Simulation summary

Task: estimate the ωB97M-V//r2SCAN+rVV10 result for the reaction Si-H* + SiH(NMe2)3 → Si-SiH(NMe2)2* + HNMe2 (ligand exchange on a hydrogen-ended surface) on H-terminated Si(100)-(2×1) with one H per dimer atom (lateral cell area of 1.18 nm²) (remark: not checked against measurements).
Answer: pre-reaction adsorption energy, negative when bound -0.66 eV, E(separated products) − E(separated reactants) 0.09 eV, product-complex energy relative to the separated reactants (products adsorbed, not yet desorbed) -0.27 eV and desorption energy of the gaseous product 0.36 eV

Task: estimate the HSE06-D3(BJ)//r2SCAN+rVV10 result for the reaction SiCl2(g) + Cl* → SiCl3* (insertion in a surface bond) at a surface Si atom on Cl-covered Si(001)-(2×1) whose reaction site has one Ge atom directly underneath (lateral cell area of 2.36 nm²) (remark: not checked against measurements).
Answer: pre-reaction adsorption energy, negative when bound -0.37 eV and reaction energy from separated reactants to product -1.75 eV

Task: estimate the RPBE//r2SCAN+rVV10 result for the reaction O-SiHCl2* + H2O → O-SiHCl(OH)* + HCl (co-reactant's ligand exchange; following O-H* + SiHCl3 → O-SiHCl2* + HCl; the grafted Si is bonded to one O of the surface) on amorphous SiO2 surface with an OH density of 4.1 nm⁻² (lateral cell area of 1.45 nm²) (remark: not checked against measurements; one patch of a glass that a learned potential made).
Answer: pre-reaction adsorption energy, negative when bound -0.16 eV, E(separated products) − E(separated reactants) -0.28 eV, reaction energy from separated reactants to separated products, best site found -0.13 eV, product-complex energy relative to the separated reactants (products adsorbed, not yet desorbed) -0.28 eV and desorption energy of the gaseous product 0.00 eV

Task: estimate the r2SCAN+rVV10 result for the reaction SiH2Cl2(g) → SiH2Cl* + Cl* (dissociative adsorption; SiH2Cl goes to the C atom and Cl to the Si atom) at the two atoms of one dimer (bare Si and bare C) on otherwise H-covered Si(001)-2×1 (2.36 nm² cell) (remark: not checked against measurements).
Answer: pre-reaction adsorption energy, negative when bound -0.40 eV and reaction energy from separated reactants to product -2.29 eV

Q: What does HSE06-D3(BJ)//r2SCAN+rVV10 give for the reaction O-H* + Si2Cl6 → O-Si(SiCl3)Cl2* + HCl (first ligand exchange; SiCl3 = trichlorosilyl) on monoclinic HfO2(-111) ALD starting surface with 2.3 terminal hydroxyls and 2.3 bridging hydroxyls (OH) per nm² (lateral cell area of 1.31 nm²) (remark: not checked against measurements)?
A: The pre-reaction adsorption energy, negative when bound is -1.98 eV, the E(separated products) − E(separated reactants) is -1.83 eV, the product-complex energy relative to the separated reactants (products adsorbed, not yet desorbed) is -2.49 eV and the desorption energy of the gaseous product is 0.65 eV.

Q: What does r2SCAN+rVV10 give for the etch step *TiCl2 + HCl(g) → *TiCl2-Cl + H (on 1 O) (HCl splitting its H-Cl bond) on chlorinated rutile TiO2(110), with 2.6 terminal Cl and 2.6 bridging Cl per nm² (at a site where one Ti atom starts bonded to O at 1.83, O at 1.84, O at 1.96, O at 2.01, Cl at 2.47, Cl at 2.50 Å, 1.15 nm² cell) (remark: not checked against measurements; includes the strain of a crowded layer; sensitive to the slab's thickness)?
A: The binding energy of the reactant on the surface before reaction (negative if bound) is -0.68 eV.

Q: What does HSE06-D3(BJ)//r2SCAN+rVV10 with a CCSD(T) cluster correction give for the reaction N-H* + SiH2I2 → N-SiHI2* + H2 (first ligand exchange) on β-Si3N4(0001) terminated with 6.0 NH2 and 6.0 NH groups per nm² (lateral cell size 1.50 nm²) (remark: not checked against measurements)?
A: The reactant Ead (negative for exothermic adsorption) is -0.76 eV, the net energy change from isolated reactants to isolated products is -1.25 eV, the reaction energy ΔE from non-interacting reactants to adsorbed products, desorption not included is -1.31 eV and the desorption energy of the gas-phase product is 0.06 eV.

Q: What does RPBE//r2SCAN+rVV10 give for the reaction SiHCl3(g) → SiHCl2* + Cl* (dissociative adsorption) at the two atoms of one dimer (bare Si and bare Si) on otherwise H-covered Si(001)-2×1, with one P atom just under the site (2.36 nm² cell) (remark: not checked against measurements)?
A: The pre-reaction adsorption energy, negative when bound is 0.27 eV and the reaction energy from separated reactants to product is -0.62 eV.

Task: estimate the ωB97M-V//r2SCAN+rVV10 result for the etch step *GaF2 + HF(g) → *GaF2-F + H (on 1 O) (HF splitting its H-F bond; once the site has reacted with 2 HF) on bare amorphous InGaZnO4 (1.16 nm² cell) (remark: not checked against measurements; one patch of a glass that a learned potential made).
Answer: binding energy of the reactant on the surface before reaction (negative if bound) -0.49 eV

Task: estimate the r2SCAN+rVV10 result for the reaction SiCl4 → SiCl3* + Cl* (dissociative adsorption) on clean Mo(110) (lateral cell area of 1.12 nm²) (remark: not checked against measurements).
Answer: pre-reaction adsorption energy, negative when bound -0.77 eV and energy of the product at the best site found, relative to the separated reactants -3.75 eV

Task: estimate the rev-vdW-DF2//r2SCAN+rVV10 result for the reaction SiH3CH3(g) → SiH2CH3* + H* (dissociative adsorption) at the two atoms of one dimer (bare Si and bare Si) on clean Si(001)-2×1, with one Ga atom in the nearest like top site that isn't bonded to the site (2.36 nm² cell) (remark: not checked against measurements).
Answer: pre-reaction adsorption energy, negative when bound -0.45 eV and reaction energy from separated reactants to product -2.16 eV

Task: estimate the r2SCAN+rVV10 result for the reaction O-H* + GaMe3 → O-GaMe2* + CH4 (first ligand exchange) on hydroxylated wurtzite ZnO(0001) surface with a bridging OH density of 5.6 nm⁻² (lateral cell area of 1.08 nm²) (remark: not checked against measurements; a more strongly bound state lies off this path; the polar slab has an unscreened field).
Answer: pre-reaction adsorption energy, negative when bound -1.50 eV